Relaxed structures from a DFT study of interstitial Cu at the Al core of the 30° Shockley partial in AlAs (F-43m)

They can include metastable forms and reference structures, such as a clean host or a free molecule. Learned potentials proposed many of the starting structures, and made any amorphous part.

The defect in the perfect supercell (Al288As288Cu, net moment 1 μB), relaxed in r2SCAN:
577
Lattice="20.8685 -19.675 0 20.8685 19.675 0 0 0 16.0646" pbc="T T T"
As 20.867 -17.215 0
Al 23.186 -16.397 0
As 16.23 -13.935 0
As 23.184 -13.937 0.001
Al 18.549 -13.116 0
Al 25.502 -13.119 0.001
As 11.594 -10.656 0
As 18.548 -10.657 0
As 25.497 -10.659 0.002
Al 13.912 -9.837 0
Al 20.866 -9.838 0.001
Al 27.81 -9.837 0.01
As 13.912 -7.378 0
As 20.868 -7.379 0
As 27.82 -7.379 0.003
Al 9.275 -6.558 0
Al 16.231 -6.558 0
Al 23.186 -6.559 0
Al 30.133 -6.551 0.009
As 9.275 -4.099 0
As 16.231 -4.099 0
As 23.187 -4.1 0
As 30.143 -4.094 0.003
As 37.102 -4.094 -0.001
Al 4.638 -3.28 0
Al 11.594 -3.28 0
Al 18.55 -3.28 0
Al 25.506 -3.28 0.001
Al 32.455 -3.264 0.011
As 4.637 -0.821 0
As 11.594 -0.82 0
As 18.551 -0.821 -0.001
As 25.506 -0.82 0
As 32.461 -0.809 0.002
As 39.419 -0.818 0
Al 0.001 0.001 0
Al 6.955 -0.002 0
Al 13.912 -0.002 0
Al 20.869 -0.001 0
Al 27.825 0.001 0
Al 34.781 0.004 0.002
As 6.954 2.457 0
As 13.913 2.457 0
As 20.869 2.458 -0.001
As 27.825 2.46 0
As 34.781 2.463 0.001
Al 9.273 3.275 -0.001
Al 16.232 3.274 0.001
Al 23.188 3.278 -0.001
Al 30.143 3.281 0
Al 37.1 3.281 0
As 9.271 5.734 -0.001
As 16.233 5.733 0.002
As 23.188 5.738 -0.001
As 30.143 5.74 0
Al 11.591 6.543 0.006
Al 18.551 6.557 -0.001
Al 25.507 6.558 0
Al 32.462 6.56 0
As 11.586 9.005 0.015
As 18.555 9.017 0.003
As 25.508 9.017 -0.001
Al 13.936 9.818 0.043
Al 20.873 9.838 0.001
Al 27.826 9.838 0
As 13.92 12.308 0.013
As 20.871 12.296 -0.001
As 27.825 12.297 0
Al 16.243 13.124 0.005
Al 23.189 13.117 -0.001
As 23.188 15.576 0
Al 18.553 16.399 -0.001
Al 19.708 -16.396 2.008
As 19.707 -13.936 2.008
As 26.664 -13.937 2.008
Al 15.071 -13.115 2.008
Al 22.026 -13.117 2.009
As 15.071 -10.656 2.008
As 22.023 -10.658 2.009
As 28.978 -10.657 2.01
Al 10.435 -9.837 2.008
Al 17.389 -9.837 2.008
Al 24.341 -9.838 2.011
Al 31.294 -9.839 2.021
As 10.434 -7.378 2.008
As 17.39 -7.378 2.008
As 24.343 -7.379 2.009
As 31.302 -7.378 2.01
Al 12.753 -6.558 2.008
Al 19.708 -6.559 2.008
Al 26.662 -6.559 2.011
Al 33.619 -6.551 2.019
As 5.797 -4.099 2.008
As 12.753 -4.099 2.008
As 19.709 -4.1 2.007
As 26.665 -4.099 2.009
As 33.619 -4.093 2.01
Al 8.116 -3.279 2.008
Al 15.072 -3.28 2.008
Al 22.028 -3.28 2.008
Al 28.983 -3.276 2.011
Al 35.94 -3.279 2.008
As 1.159 -0.82 2.008
As 8.115 -0.82 2.008
As 15.072 -0.821 2.008
As 22.029 -0.821 2.008
As 28.983 -0.817 2.009
As 35.94 -0.819 2.009
Al 3.478 0 2.008
Al 10.434 -0.001 2.008
Al 17.391 -0.003 2.008
Al 24.347 -0.001 2.008
Al 31.301 0.005 2.011
Al 38.259 0.001 2.008
As 3.477 2.459 2.008
As 10.434 2.459 2.008
As 17.393 2.456 2.008
As 24.347 2.459 2.007
As 31.302 2.464 2.009
As 38.258 2.46 2.008
Al 5.796 3.279 2.008
Al 12.755 3.274 2.009
Al 19.711 3.277 2.008
Al 26.666 3.279 2.008
Al 33.621 3.282 2.009
As 12.756 5.733 2.011
As 19.711 5.737 2.007
As 26.666 5.738 2.007
As 33.621 5.74 2.008
Al 15.077 6.542 2.014
Al 8.115 6.558 2.009
Al 22.03 6.557 2.008
Al 28.984 6.56 2.008
As 15.093 9.003 2.038
As 22.032 9.016 2.008
As 28.985 9.019 2.007
Al 17.407 9.838 2.014
Al 24.35 9.837 2.008
As 17.396 12.295 2.011
As 24.348 12.297 2.008
Al 19.714 13.116 2.009
Al 26.666 13.117 2.008
As 19.71 15.576 2.008
Al 22.029 16.396 2.008
As 20.867 -17.216 4.016
Al 23.186 -16.396 4.016
As 16.23 -13.936 4.016
As 23.186 -13.937 4.016
Al 18.548 -13.116 4.016
Al 25.504 -13.117 4.016
As 11.593 -10.656 4.016
As 18.547 -10.657 4.016
As 25.502 -10.658 4.017
Al 13.912 -9.837 4.016
Al 20.865 -9.838 4.017
Al 27.82 -9.837 4.018
As 13.912 -7.378 4.016
As 20.867 -7.379 4.017
As 27.823 -7.378 4.017
Al 9.275 -6.558 4.016
Al 16.23 -6.559 4.016
Al 23.185 -6.559 4.017
Al 30.141 -6.557 4.019
As 9.275 -4.099 4.016
As 16.231 -4.1 4.016
As 23.186 -4.099 4.016
As 30.142 -4.099 4.018
As 37.1 -4.1 4.016
Al 4.638 -3.279 4.016
Al 11.594 -3.28 4.016
Al 18.55 -3.281 4.016
Al 25.505 -3.279 4.016
Al 32.459 -3.276 4.018
As 4.638 -0.82 4.016
As 11.594 -0.82 4.016
As 18.551 -0.822 4.015
As 25.506 -0.82 4.016
As 32.461 -0.817 4.017
As 39.418 -0.82 4.016
Al 0 0 4.016
Al 6.956 0 4.016
Al 13.913 -0.003 4.017
Al 20.869 -0.002 4.016
Al 27.824 0.001 4.017
Al 34.781 0.001 4.017
As 6.956 2.459 4.016
As 13.914 2.456 4.018
As 20.87 2.458 4.015
As 27.824 2.46 4.017
As 34.78 2.46 4.016
Al 9.275 3.278 4.016
Al 16.233 3.273 4.017
Al 23.189 3.278 4.016
Al 30.142 3.282 4.017
Al 37.099 3.28 4.016
As 9.275 5.738 4.016
As 16.236 5.731 4.02
As 23.189 5.737 4.015
As 30.143 5.741 4.016
Al 11.594 6.557 4.016
Al 18.554 6.555 4.017
Al 25.508 6.558 4.016
Al 32.462 6.56 4.016
As 11.595 9.017 4.02
As 18.559 9.015 4.02
As 25.509 9.017 4.015
Al 13.911 9.838 4.027
Al 20.875 9.837 4.017
Al 27.827 9.838 4.016
As 13.913 12.296 4.019
As 20.872 12.296 4.017
As 27.825 12.297 4.016
Al 16.232 13.116 4.015
Al 23.19 13.117 4.016
As 23.188 15.576 4.016
Al 18.55 16.396 4.016
Al 19.708 -16.396 6.024
As 19.708 -13.936 6.024
As 26.665 -13.937 6.024
Al 15.071 -13.116 6.024
Al 22.026 -13.117 6.024
As 15.07 -10.657 6.024
As 22.025 -10.658 6.024
As 28.983 -10.657 6.025
Al 10.435 -9.837 6.024
Al 17.388 -9.837 6.024
Al 24.343 -9.838 6.024
As 10.434 -7.378 6.024
As 17.389 -7.378 6.024
As 24.345 -7.378 6.024
As 31.301 -7.377 6.025
Al 12.753 -6.558 6.024
Al 19.707 -6.559 6.024
Al 26.664 -6.558 6.025
Al 33.62 -6.56 6.025
As 5.797 -4.099 6.024
As 12.753 -4.099 6.024
As 19.709 -4.1 6.024
As 26.664 -4.099 6.025
As 33.62 -4.099 6.024
Al 8.116 -3.279 6.024
Al 15.072 -3.281 6.024
Al 22.027 -3.28 6.024
Al 28.982 -3.279 6.025
Al 35.94 -3.279 6.024
As 1.159 -0.82 6.024
As 8.116 -0.82 6.024
As 15.073 -0.822 6.024
As 22.028 -0.821 6.024
As 28.983 -0.819 6.024
As 35.94 -0.82 6.024
Al 3.478 0 6.024
Al 10.434 0 6.024
Al 17.392 -0.005 6.024
Al 24.346 -0.001 6.024
Al 31.301 0.003 6.024
Al 38.258 0 6.024
As 3.478 2.459 6.024
As 10.434 2.459 6.024
As 17.394 2.453 6.024
As 24.347 2.459 6.024
As 31.302 2.461 6.024
As 38.258 2.46 6.024
Al 5.796 3.279 6.024
Al 12.754 3.277 6.024
Al 19.712 3.276 6.024
Al 26.665 3.28 6.024
Al 33.621 3.28 6.024
As 12.753 5.737 6.024
As 19.714 5.735 6.024
As 26.666 5.739 6.024
As 33.621 5.739 6.024
Al 8.115 6.558 6.024
Al 15.073 6.554 6.024
Al 22.032 6.557 6.024
Al 28.984 6.56 6.024
As 15.078 9.013 6.023
As 22.035 9.016 6.024
As 28.985 9.019 6.024
Al 10.434 9.839 6.025
Al 17.395 9.837 6.024
Al 24.352 9.837 6.024
As 17.392 12.296 6.024
As 24.349 12.297 6.024
Al 19.711 13.116 6.024
Al 26.667 13.117 6.024
As 19.709 15.576 6.024
Al 22.028 16.396 6.024
As 20.868 -17.216 8.032
Al 23.186 -16.396 8.032
As 16.23 -13.936 8.032
As 23.186 -13.937 8.032
Al 18.549 -13.116 8.032
Al 25.505 -13.117 8.032
As 11.593 -10.656 8.032
As 18.547 -10.657 8.032
As 25.503 -10.658 8.031
Al 13.912 -9.837 8.032
Al 20.865 -9.838 8.032
Al 27.82 -9.837 8.031
As 13.912 -7.378 8.032
As 20.867 -7.379 8.032
As 27.823 -7.378 8.032
Al 9.275 -6.558 8.032
Al 16.23 -6.559 8.032
Al 23.185 -6.558 8.032
Al 30.141 -6.558 8.032
As 9.275 -4.099 8.032
As 16.231 -4.1 8.032
As 23.187 -4.099 8.033
As 30.142 -4.099 8.032
As 37.1 -4.099 8.033
Al 4.638 -3.279 8.032
Al 11.594 -3.28 8.032
Al 18.55 -3.281 8.032
Al 25.505 -3.279 8.033
Al 32.46 -3.276 8.031
As 4.638 -0.82 8.032
As 11.594 -0.82 8.032
As 18.551 -0.822 8.032
As 25.506 -0.82 8.032
As 32.461 -0.817 8.031
As 39.418 -0.82 8.032
Al 0 0 8.032
Al 6.956 0 8.032
Al 13.913 -0.003 8.032
Al 20.869 -0.002 8.033
Al 27.824 0.001 8.032
Al 34.781 0.001 8.032
As 6.956 2.459 8.032
As 13.914 2.456 8.031
As 20.87 2.458 8.033
As 27.825 2.46 8.032
As 34.78 2.46 8.032
Al 9.275 3.278 8.033
Al 16.234 3.272 8.03
Al 23.189 3.278 8.032
Al 30.142 3.282 8.031
Al 37.099 3.28 8.032
As 9.275 5.738 8.033
As 16.237 5.73 8.027
As 23.189 5.737 8.032
As 30.143 5.74 8.032
Al 11.594 6.557 8.034
Al 18.554 6.555 8.031
Al 25.507 6.558 8.032
Al 32.462 6.56 8.032
As 11.595 9.017 8.03
As 18.56 9.014 8.027
As 25.509 9.017 8.032
Al 13.911 9.838 8.018
Al 20.876 9.837 8.03
Al 27.827 9.838 8.032
As 13.914 12.296 8.03
As 20.872 12.296 8.031
As 27.826 12.297 8.032
Al 16.232 13.117 8.033
Al 23.19 13.117 8.031
As 23.188 15.576 8.032
Al 18.55 16.396 8.032
Al 19.708 -16.396 10.04
As 19.707 -13.936 10.04
As 26.665 -13.937 10.04
Al 15.071 -13.115 10.04
Al 22.026 -13.117 10.04
As 15.071 -10.656 10.04
As 22.024 -10.658 10.039
As 28.979 -10.657 10.04
Al 10.435 -9.837 10.04
Al 17.389 -9.837 10.04
Al 24.342 -9.838 10.038
Al 31.296 -9.838 10.03
As 10.434 -7.378 10.04
As 17.39 -7.378 10.04
As 24.344 -7.378 10.04
As 31.302 -7.378 10.041
Al 12.753 -6.558 10.04
Al 19.709 -6.559 10.041
Al 26.662 -6.559 10.039
Al 33.619 -6.551 10.03
As 5.797 -4.099 10.04
As 12.753 -4.099 10.04
As 19.709 -4.1 10.041
As 26.665 -4.1 10.04
As 33.62 -4.094 10.039
Al 8.116 -3.279 10.04
Al 15.072 -3.28 10.04
Al 22.028 -3.28 10.041
Al 28.983 -3.276 10.039
Al 35.941 -3.28 10.04
As 1.159 -0.82 10.04
As 8.115 -0.82 10.04
As 15.072 -0.821 10.04
As 22.029 -0.821 10.041
As 28.983 -0.818 10.04
As 35.94 -0.82 10.04
Al 3.478 0 10.04
Al 10.434 -0.001 10.04
Al 17.392 -0.003 10.04
Al 24.347 -0.001 10.041
Al 31.301 0.005 10.038
Al 38.259 0.001 10.04
As 3.477 2.459 10.04
As 10.435 2.459 10.041
As 17.393 2.456 10.04
As 24.348 2.459 10.041
As 31.302 2.463 10.039
As 38.258 2.46 10.04
Al 5.796 3.279 10.04
Al 12.755 3.274 10.04
Al 19.711 3.277 10.04
Al 26.666 3.279 10.04
Al 33.621 3.281 10.04
As 12.756 5.734 10.038
As 19.711 5.737 10.041
As 26.666 5.738 10.04
As 33.621 5.74 10.04
Al 15.077 6.54 10.034
Al 8.116 6.558 10.04
Al 22.03 6.557 10.04
Al 28.984 6.559 10.04
As 15.096 9.001 10.005
As 22.032 9.016 10.04
As 28.985 9.018 10.04
Al 17.41 9.838 10.034
Al 24.35 9.837 10.04
As 17.396 12.295 10.039
As 24.348 12.297 10.04
Al 19.714 13.116 10.039
Al 26.666 13.117 10.04
As 19.71 15.576 10.04
Al 22.029 16.396 10.04
As 20.868 -17.215 12.048
Al 23.186 -16.396 12.048
As 16.23 -13.935 12.048
As 23.185 -13.937 12.048
Al 18.549 -13.116 12.048
Al 25.503 -13.118 12.047
As 11.594 -10.656 12.048
As 18.548 -10.657 12.048
As 25.497 -10.659 12.046
Al 13.912 -9.837 12.048
Al 20.867 -9.838 12.048
Al 27.811 -9.836 12.039
As 13.912 -7.378 12.048
As 20.868 -7.378 12.049
As 27.821 -7.379 12.047
Al 9.275 -6.558 12.048
Al 16.231 -6.558 12.048
Al 23.186 -6.559 12.049
Al 30.134 -6.551 12.041
As 9.275 -4.099 12.048
As 16.231 -4.099 12.048
As 23.187 -4.1 12.049
As 30.143 -4.094 12.046
As 37.102 -4.095 12.049
Al 4.638 -3.279 12.048
Al 11.594 -3.28 12.048
Al 18.55 -3.28 12.048
Al 25.506 -3.28 12.049
Al 32.456 -3.265 12.038
As 4.637 -0.821 12.048
As 11.594 -0.82 12.048
As 18.551 -0.821 12.048
As 25.506 -0.82 12.049
As 32.461 -0.809 12.046
As 39.419 -0.818 12.048
Al 0.001 0.001 12.048
Al 6.955 -0.001 12.048
Al 13.912 -0.002 12.049
Al 20.869 -0.001 12.048
Al 27.825 0.001 12.049
Al 34.782 0.004 12.047
As 6.954 2.457 12.048
As 13.913 2.457 12.049
As 20.87 2.458 12.048
As 27.825 2.46 12.049
As 34.781 2.463 12.048
Al 9.273 3.275 12.049
Al 16.232 3.274 12.046
Al 23.188 3.278 12.048
Al 30.143 3.281 12.048
Al 37.1 3.281 12.048
As 9.271 5.735 12.049
As 16.233 5.733 12.046
As 23.188 5.738 12.048
As 30.143 5.74 12.048
Al 11.591 6.544 12.044
Al 18.551 6.557 12.049
Al 25.507 6.558 12.048
Al 32.462 6.56 12.048
As 11.588 9.007 12.036
As 18.555 9.017 12.046
As 25.508 9.017 12.048
Al 13.943 9.815 11.998
Al 20.873 9.838 12.046
Al 27.826 9.838 12.048
As 13.92 12.306 12.038
As 20.871 12.296 12.048
As 27.825 12.297 12.048
Al 16.244 13.123 12.046
Al 23.189 13.117 12.048
As 23.188 15.576 12.048
Al 18.553 16.398 12.049
Cu 12.759 10.668 14.043
Al 19.71 -16.394 14.056
As 19.708 -13.935 14.056
As 26.657 -13.942 14.056
Al 15.071 -13.115 14.056
Al 22.027 -13.116 14.057
As 15.071 -10.656 14.056
As 22.025 -10.657 14.057
As 28.946 -10.67 14.057
Al 31.253 -9.856 14.059
Al 10.434 -9.837 14.056
Al 17.389 -9.837 14.056
Al 24.342 -9.837 14.057
As 10.434 -7.378 14.056
As 17.39 -7.378 14.056
As 24.346 -7.378 14.057
As 31.289 -7.366 14.058
Al 12.753 -6.558 14.056
Al 19.708 -6.559 14.057
Al 26.666 -6.558 14.057
Al 33.622 -6.495 14.059
As 5.797 -4.099 14.056
As 12.753 -4.099 14.056
As 19.709 -4.1 14.056
As 26.666 -4.1 14.057
As 33.622 -4.052 14.057
Al 8.116 -3.279 14.056
Al 15.072 -3.28 14.056
Al 22.028 -3.28 14.057
Al 28.984 -3.28 14.057
Al 35.953 -3.265 14.057
As 1.158 -0.821 14.056
As 8.115 -0.82 14.056
As 15.072 -0.821 14.056
As 22.028 -0.821 14.056
As 28.984 -0.82 14.057
As 35.943 -0.809 14.057
Al 3.477 -0.002 14.056
Al 10.434 -0.001 14.056
Al 17.391 -0.002 14.056
Al 24.347 -0.001 14.057
Al 31.301 0.004 14.057
Al 38.262 0.005 14.056
As 3.475 2.457 14.056
As 10.434 2.458 14.057
As 17.391 2.458 14.056
As 24.348 2.459 14.056
As 31.302 2.463 14.056
As 38.26 2.463 14.056
Al 5.794 3.275 14.056
Al 12.753 3.276 14.057
Al 19.71 3.278 14.056
Al 26.666 3.279 14.057
Al 33.621 3.281 14.056
As 12.753 5.737 14.057
As 19.71 5.737 14.056
As 26.666 5.739 14.056
As 33.621 5.74 14.056
Al 8.107 6.544 14.057
Al 15.077 6.544 14.057
Al 22.029 6.558 14.056
Al 28.984 6.559 14.056
As 15.087 9.006 14.056
As 22.03 9.017 14.056
As 28.985 9.018 14.056
Al 17.406 9.836 14.057
Al 24.348 9.837 14.056
As 17.393 12.296 14.058
As 24.348 12.296 14.056
Al 19.713 13.117 14.056
Al 26.666 13.117 14.056
As 19.711 15.576 14.056
Al 22.029 16.395 14.056
